Computed values

formula & space group & system & theory & remark & result \\
\hline
BeTe & P42/mnm & - & r²SCAN & - & atomic volume 23.8 Å³/atom \\
Cd2STe & Pmn21 & 1 GPa & LDA & - & atomic volume 27.7 Å³/atom \\
GaAlNP & P3m1 & at 3 GPa & r²SCAN & without LO-TO splitting & ω_max(Γ) 695 cm-1 \\
Rh4Cu & I4/m & - & r²SCAN & - & formation energy per atom 0.03 eV/atom \\